Computed values

According to GGA-PBEsol, Sc2CoAl4Ge2 (space group I4/mmm) has a minimum optical phonon frequency ω_min at the Γ point (imaginary modes negative) of 91.14 1/cm. According to GGA-PBEsol, TaW2Mo (space group Imm2) has a minimum optical phonon frequency ω_min at the Γ point (imaginary modes negative) of 151.3 1/cm. At the GGA-PBEsol level, CuBi3O6 (space group P2/m) shows a minimum optical phonon frequency ω_min at the Γ point (imaginary modes negative) of 54.25 1/cm. At the GGA-PBEsol level, Pd2Ni6N (space group Fm-3m) shows a minimum optical phonon frequency ω_min at the Γ point (imaginary modes negative) of 96.24 1/cm. According to GGA-PBEsol, Nb4Ru5Ir (space group P-1) has a minimum optical phonon frequency ω_min at the Γ point (imaginary modes negative) of 93.09 1/cm. According to SevenNet-l3i5 (machine-learned potential), Pb2SnS2Se (space group P-3m1) has a minimum optical phonon frequency ω_min at the Γ point (imaginary modes negative) of -31.23 1/cm. According to MACE-MPA-0+D3(BJ) (machine-learned potential), BiNO4 (space group Aem2) has a minimum optical phonon frequency ω_min at the Γ point (imaginary modes negative) of 54.47 1/cm. At the GGA-PBEsol level, Sc3Ru2PdIn3 (space group P-62m) shows a minimum optical phonon frequency ω_min at the Γ point (imaginary modes negative) of 64.85 1/cm. According to MACE-MPA-0 (machine-learned potential), Zr4ZnIn (space group C2/m) has a minimum optical phonon frequency ω_min at the Γ point (imaginary modes negative) of 80.44 1/cm. According to SevenNet-0 (machine-learned potential), HfPd3Al2 (space group P-3m1) has a minimum optical phonon frequency ω_min at the Γ point (imaginary modes negative) of 43.50 1/cm. At the GGA-PBEsol level, MnPt5 (space group Cmmm) shows a minimum optical phonon frequency ω_min at the Γ point (imaginary modes negative) of 98.58 1/cm. At the MEAM (force field) level, Co4Ni (space group I4/m) shows a minimum optical phonon frequency ω_min at the Γ point (imaginary modes negative) of 192.2 1/cm. At the GGA-PBEsol level, Zr2TiN (space group Immm) shows a minimum optical phonon frequency ω_min at the Γ point (imaginary modes negative) of 169.8 1/cm. According to GGA-PBEsol, Sr3Au2In7 (space group C2/m) has a minimum optical phonon frequency ω_min at the Γ point (imaginary modes negative) of 34.43 1/cm. According to MACE-MPA-0 (machine-learned potential), Zr2MoGe2 (space group P4/mbm) has a minimum optical phonon frequency ω_min at the Γ point (imaginary modes negative) of 36.68 1/cm. At the SevenNet-l3i5 (machine-learned potential) level, CaAu2In (space group P63/mmc) shows a minimum optical phonon frequency ω_min at the Γ point (imaginary modes negative) of 39.53 1/cm. At the GGA-PBEsol level, Sc2Pt5Zn (space group Pbam) shows a minimum optical phonon frequency ω_min at the Γ point (imaginary modes negative) of 54.01 1/cm. According to GGA-PBEsol, VHfNbC3 (space group P3m1) has a minimum optical phonon frequency ω_min at the Γ point (imaginary modes negative) of 131.7 1/cm. According to GGA-PBEsol, Pb3SnS3Se (space group R3m) has a minimum optical phonon frequency ω_min at the Γ point (imaginary modes negative) of 35.62 1/cm. At the GGA-PBEsol level, Pd3In (space group P63/mmc) shows a minimum optical phonon frequency ω_min at the Γ point (imaginary modes negative) of 45.17 1/cm. According to GGA-PBEsol, BiIn3S6 (space group P21/m) has a minimum optical phonon frequency ω_min at the Γ point (imaginary modes negative) of 20.40 1/cm. At the GGA-PBEsol level, Ta2WGe3Si3 (space group C2) shows a minimum optical phonon frequency ω_min at the Γ point (imaginary modes negative) of 106.4 1/cm. At the GGA-PBEsol level, CaPtAl4 (space group Cmcm) shows a minimum optical phonon frequency ω_min at the Γ point (imaginary modes negative) of 93.42 1/cm. According to MACE-MPA-0 (machine-learned potential), ScPtSn (space group P63mc) has a minimum optical phonon frequency ω_min at the Γ point (imaginary modes negative) of 61.74 1/cm.